We ran r2SCAN on polar orthorhombic (Pca21) Hf0.75Zr0.25O2 with Al on 6.25% of the cation sites and compensating vacancies on 1.56% of the O sites (stress-free, one quasi-random Hf23Zr7Al2O63 cell, single domain, axis 1 the long one and 3 along the polarization as counted from fluorite) (remark: not checked against measurements) and found that its piezoelectric constant d33 is -1.3 pm/V, its piezoelectric constant d31 is -5.2 pm/V, its piezoelectric constant d32 is -1.8 pm/V, its piezoelectric constant d15 is -5.9 pm/V, its piezoelectric constant d24 is 11.9 pm/V and its piezoelectric constant d33,f of a clamped film (along c) is -3.09 pm/V.
We ran transition-state theory on HSE06-D3(BJ)//r²SCAN+rVV10 on the reaction B-O-H* + InMe3 → B-O-InMe2* + CH4 (next cycle's ligand exchange; following O-H* + BCl3 → O-BCl2* + HCl and then O-BCl2* + H2O → O-BCl(OH)* + HCl and then O-BCl(OH)* + H2O → O-B(OH)2* + HCl; the grafted B is bonded to one O of the surface) on α-cristobalite SiO2(101) surface with 4.9 single silanol groups/nm² (A_cell = 1.63 nm²) (remark: r2SCAN+rVV10 missed its lab check on barriers) and found that its log10 of the rate of crossing the barrier in s⁻¹ (from the gas at 1 Torr, per free site, 100 °C) is 1.9, its log10 of the rate of crossing the barrier in s⁻¹ (from the gas at 1 Torr, per free site, 200 °C) is 1.4, its log10 of the rate of crossing the barrier in s⁻¹ (from the gas at 1 Torr, per free site, 300 °C) is 1.1, its log10 of the rate of crossing the barrier in s⁻¹ (from the gas at 1 Torr, per free site, 400 °C) is 0.9, its log10 of the rate constant of crossing the barrier in s⁻¹ (from the adsorbed state, 100 °C) is 4.2 and its log10 of the rate constant of crossing the barrier in s⁻¹ (from the adsorbed state, 200 °C) is 6.0.
When an unsupported 0.83-nm-thick nanosheet with (101) faces, made of IrSi [Pnma] (12 atomic layers thick, Ir surface and Si subsurface layers on each side, 0.21 Å apart before relaxation) is calculated with RPBE on rescaled r²SCAN geometries (remark: functionals differ widely on its moments), the largest atomic magnetic moment is 0.00 μB.
We ran HSE06 on r²SCAN+rVV10 geometries on a 6-layer stack of MoS2 in AbA BcB CaC AbA BcB AbA stacking (site order: bottom to top, uppercase = anion) (remark: not checked against measurements) and found that its share of the conduction band minimum on layer 5 from the bottom is 0.00 % and its share of the conduction band minimum on layer 6 from the bottom is 0.00 %.
When thermal Cu ALD on Cu(111) using Cu(P(CH3)3)Cp followed by (CH3)3CNH2 (doses: 10 Pa for 2 s then 100 Pa for 10 s, with 5 s purges) is calculated with a mean-field microkinetic model on rev-vdW-DF2 (worse than guessing on published processes) (remark: this model missed its lab check; the precursor already loosens a ligand as it lands; the model has no sink for the precursor's carbon, so any that stays limits growth; no growth of Cu, with solid C favoured; that may be false, as this functional puts deposition too far uphill), the net Cu growth per cycle (200 °C) is 0.00 atoms/nm² and the net Cu growth per cycle (300 °C) is 0.0071 atoms/nm².
We ran harmonic transition-state theory on RPBE//rev-vdW-DF2 on the reaction AlH3(N(CH3)3)* → AlH2(N(CH3)3)* + H* on Al-terminated θ-CuAl2(001) precovered with 2.2 Me-amd per nm² (1.83 nm² cell, Me-amd: N,N'-dimethylacetamidinate) (remark: the layer has a lower arrangement that the search missed; the layer rearranges into a higher form than its reference, and a lower one may exist; may be too fast, as any rise to the separated fragments isn't counted; the reactant is unbound in this method, so this means little) and found that its log10 of the forward rate constant in s⁻¹ (200 °C) is 9.6, its log10 of the forward rate constant in s⁻¹ (300 °C) is 10.3 and its log10 of the forward rate constant in s⁻¹ (400 °C) is 10.9.
We ran PBE0-D3(BJ)//ωB97X-D3(BJ) on the gas-phase dissociative ionization e⁻ + Y(allyl)3 → Y(allyl)2 + allyl⁺ + 2 e⁻ (remark: not checked against measurements) and found that its thermochemical threshold energy at 0 K is 11.20 eV.
We ran r²SCAN ΔSCF on a Zn atom (with a share of the trapped electrons; neighbours O at 2.03, 2.03 and 2.04 Å; nearest metal Zn at 2.67 Å; 1.66 Å from the defect) at an O vacancy with one H 3.4 Å away (charge -1; as H on metal; the missing O was bonded to 1 Ga and 2 Zn; the metals nearest to the vacant site are Zn at 1.6 Å, Zn at 1.7 Å, Zn at 2.1 Å, Zn at 2.2 Å and Zn at 3.3 Å) in amorphous phase of In-Ga-Zn-O with 1:1:4 cation stoichiometry (remark: not checked against measurements; a learned potential made the glass; it may ionize in a larger cell; metals trap two of the electrons, and in HSE06 such forms are almost never as stable as charge +1; includes a lasting rearrangement of the glass; without the cell's charged background, about 0.2 eV higher per unit of positive charge) and found that its core-level Zn 2p binding-energy shift (relative to its element's mean in the defect-free film) is -0.01 eV.
We ran HSE06-D3(BJ)//r²SCAN+rVV10 on the etch step (*Si)3CF + HF(g) → (*Si)2CHF + *SiF (HF breaking the C-Si back bond) on 4H-SiC(000-1) slab whose top-layer C atoms are each capped with a single F (A_cell = 0.98 nm²) (remark: not checked against measurements; on the hexagonally stacked one of this polytype's two terraces) and found that its adsorption energy before reaction (negative if bound) is -0.07 eV.
When Y on Al's site in luzonite Ga3AlAs4 [P-43m] (an ordered alloy, with the pure elements as reservoirs) is calculated with r²SCAN with HSE06 band edges (remark: not checked against measurements), the formation energy with Fermi level in mid gap is -0.03 eV and the most stable charge with Fermi level in mid gap is 0.00 e.
We ran r2SCAN on a free-standing wire, 0.64 nm across and running along [2-1-10], of Re [P63/mmc] (6 atoms per unit cell, T = 300 K, transport along the wire axis) (remark: not checked against measurements) and found that its ballistic conductance (Fermi level shifted by -0.2 eV) is 5.03 G₀, its ballistic conductance (Fermi level shifted by -0.1 eV) is 5.01 G₀, its ballistic conductance (Fermi level shifted by +0.1 eV) is 5.37 G₀ and its ballistic conductance (Fermi level shifted by +0.2 eV) is 5.12 G₀.
We ran ωB97X-D3(BJ) on the transition state of the gas-phase protolysis Rh(EtCp)(cod) + N2H4 → Rh(NH2NH)(cod) + EtCpH (singlet path; EtCpH: 1-ethylcyclopentadiene, cod: 1,5-cyclooctadiene) and found that its H-C distance (forming bond) is 1.24 Å and its H-C Mayer bond order (forming bond) is 0.65.
When a defect pair of substitutional S and substitutional Pt in diamond cubic Si (spin-1/2 center with charge -1, near-Cs symmetry) is calculated with r²SCAN on HSE06 geometries (remark: this charge is never the stable one), the net spin on all the Pt atoms is 0.22 electrons, the net spin on all the S atoms is 0.02 electrons and the net spin on all the Si atoms is 0.77 electrons.
We ran r²SCAN+rVV10 on Ti_3 on hydroxylated α-Al2O3(0001) (15.3 bridging OH nm⁻²) (minimum-energy geometry found, adsorbate–surface reaction allowed) (remark: this method missed its lab check; it reacts with the surface, and a lower structure may well be missing) and found that its energy per atom relative to the bulk metal is -0.39 eV.
When the Si adatom on Ru(10-11) (1.5 Si/nm², most stable site) is calculated with RPBE on rescaled rev-vdW-DF2 geometries (remark: the same calculation in rev-vdW-DF2 missed its lab check on pure metals), the adsorption energy (Si taken from solid Si, negative if exothermic) is -1.71 eV.
We ran ωB97M-V//ωB97X-D3(BJ) on the gas-phase dissociation SbCl2(OtBu) → SbCl(OtBu) + Cl (remark: not checked against measurements) and found that its bond dissociation energy at 0 K is 3.49 eV.